Computed values

formula	system	functional	remark	result
clean Si(001)-2×1	band of the scissor of SiH2 bonded to two Ge (one mode per cell) at the reacting site after the step SiH2(g) → SiH2* (at neighbouring atoms of two dimers in one row (bare Ge and bare Ge)), 2.4 nm² cell	DFT (PBEsol)	the product may have lower forms	harmonic wavenumber 856 cm-1
dimerized Ge(100)-(2×1) slab with one Ge–OH and one Ge–H bond per dimer (all Ge–OH on the same side of the row)	band of the bend of GeH bonded to three Ge (8 modes per cell), cell area 1.3 nm²	rev-vdW-DF2	-	harmonic freq. (intensity-weighted avg.) 510 cm-1